Calculated properties

| Compound | Functional | Remark | Result |
|---|---|---|---|
| the reaction cyclo[C(CCH3)CCCHCH]* → cyclo[C(CCH2)CCCHCH]* + H* on Ni/Si-terminated NiSi(111) | RPBE//rev-vdW-DF2 | - | activation barrier from the adsorbed reactant 1.06 eV |
| reaction Ti(C6H6)2* → Ti(cyclo[CCHCHCHCHCH])(C6H6)* + H* on Al-terminated γ-TiAl(110) | optB88-vdW//rev-vdW-DF2 | the same calculation in rev-vdW-DF2 missed its lab check; the barrier may be too low, as DFT didn't follow the whole path | activation barrier from the adsorbed reactant 0.73 eV; energy of the transition state relative to the gas-phase reactant -0.10 eV |
| the reaction Rh(EtCp)(CO)2* → Rh(cyclo[C(CHCH3)CHCHCHCH])(CO)2* + H* on Rh(111) | rev-vdW-DF2 | this method missed its lab check; it probably has a faster way to split | activation barrier from the adsorbed reactant 0.53 eV; energy of the transition state relative to the gas-phase reactant -2.84 eV |
| step Al(CH3CH(CH2)CH3)* → Al* + CH3CH(CH2)CH3* on the (111) face of Al3Sc, Al/Sc-terminated | RPBE//rev-vdW-DF2 | - | activation barrier from the adsorbed reactant 1.35 eV |
| cyclo[CCCH(O)CHCH](ads) → CHCHCCCHO(ads) on Mo(321) | r²SCAN+rVV10//rev-vdW-DF2 | the same calculation in rev-vdW-DF2 missed its lab check | activation barrier from the adsorbed reactant 0.41 eV |
| the reaction cyclo[CH(SiCl)CHCHCHCH]* → (Cp)* + SiCl* on Si-terminated MnP-type RhSi(011) (axes b < a < c) | rev-vdW-DF2 | this method missed its lab check | activation barrier from the adsorbed reactant 0.69 eV |
| H elimination from cyclo[C(CH2)CHCHCHCH]* to give cyclo[C(CH2)CCHCHCH]* + H* on the Si-terminated (011) face of PtSi (b < a < c) | r²SCAN+rVV10//rev-vdW-DF2 | the same calculation in rev-vdW-DF2 missed its lab check; only an estimate, as no saddle converged | activation barrier from the adsorbed reactant 1.71 eV; energy of the transition state relative to the gas-phase reactant -1.58 eV |
| the reaction Ir(C2H5)F5* → Ir(C2H4)F5* + H* on Al/Ir-terminated IrAl(110) | RPBE//rev-vdW-DF2 | the path may rise further; only an estimate, as no saddle converged; further bonds break past the saddle | activation barrier from the adsorbed reactant 0.58 eV |
| reaction Ru(CH3C(CH)C(CH2)CH3)(CO)3* → Ru(CO)3* + CH3C(CH)C(CH2)CH3* on Ru/Si-terminated CsCl-type RuSi(110) | optB88-vdW//rev-vdW-DF2 | the same calculation in rev-vdW-DF2 missed its lab check; the barrier may be too low, as DFT didn't follow the whole path | activation barrier from the adsorbed reactant 0.38 eV |
| reaction Ti(CH3NCH2)* → Ti* + CH3NCH2* on Si-terminated C49-TiSi2(021) (axes a < c < b) | rev-vdW-DF2 | this method missed its lab check; the surface itself rearranges | activation barrier from the adsorbed reactant 1.19 eV |
| CoI2* → CoI* + I* on the Si-terminated CoSi2(111) surface | RPBE//rev-vdW-DF2 | - | activation barrier from the adsorbed reactant 0.30 eV |
| bond scission of adsorbed SiCl2CH3 that gives SiClCH3* and Cl* on iridium (111) | r²SCAN+rVV10//rev-vdW-DF2 | the same calculation in rev-vdW-DF2 missed its lab check | activation barrier from the adsorbed reactant 0.25 eV |